Task: estimate the DD-r2SCANH result for Rb4In2S5 in P-1.
Answer: computed largest energy gap near the Fermi level 4.350 eV and computed energy separation between the highest filled and lowest empty states 4.350 eV

Task: estimate the MACE-MPA-0 (machine-learned potential) result for TaCoNiSi3 in R3m, No. 160 (remark: without LO-TO splitting).
Answer: highest-frequency Γ mode without LO–TO splitting 328 cm^-1

Q: What does HSE06 give for GaBP2(11-20) in P3m1, No. 156 (film 5.2 angstroms in thickness)?
A: The ionisation energy is 5.7 eV.

Q: What does r2SCAN+D3(BJ) give for an ultrathin sheet of RhSbS3 in P21/m, No. 11 (1L)?
A: The cleavage energy is 0.3 J/m2.